Simulation summary

Q: What does r2SCAN on HSE06 geometries give for interstitial N in c-In2O3 (charge 0, spin 1/2, about C1 symmetry, nucleus: In with 6 O at 2.07 to 2.30 Å, 2.99 Å from the atom with the most spin)?
A: The C_Q(¹¹⁵In) is 176 MHz and the Voronoi spin population of the atom is -0.001 electrons.